First-principles data

| crystal | space group | system | functional | result |
|---|---|---|---|---|
| trigonal SrCd₂As₂ | P-3m1, No. 164 | Cu dopant on a Cd site (Cu_Cd), 1 in 12 | r2SCAN | lattice constant a 4.442 angstrom; c 7.488 angstrom; ⟨d⟩ from the doped site to its 4 NNs 2.699 angstrom; ΔV_atom/V_atom -1.365 % |
| rhombohedral BaCuZnAl | R3m, No. 160 | - | r2SCAN | lattice constant a 4.355 angstrom; c 17.54 angstrom |